Computed values

Compound; Space group; Functional; Volume [Å3/atom]
Zn6NiSr2; P-3m1; r2SCAN; 19.6
AgPt14Sb; Cmmm; r2SCAN; 15.8
Cu2Sc5Te; I4/mcm; r2SCAN; 20.5
Pd4SrSbP2; P4/mmm; r2SCAN; 18.4